B in an interstitial site at the commensurate WSi2(110)/TiN(111) interface, WSi2 in its tetragonal form and TiN with N termination, most stable interstitial site, one solute atom per 0.71 nm², matched at 4:9 surface cells, rotated by 0.2°, TiN strained by 1.2% and 0.4% by r2SCAN meta-GGA (remark: not checked against measurements; an idealized interface, with no sites tried inside the TiN) → segregation energy referenced to an interstitial site in bulk WSi2 (negative values favor segregation) -2.51 eV
interstitial B at the (103)[010] symmetric tilt grain boundary in C11b WSi2, one solute atom per 1.00 nm² by GGA-PBEsol (remark: not checked against measurements) → E_seg,min (bulk interstitial reference in WSi2, negative = bound) -1.49 eV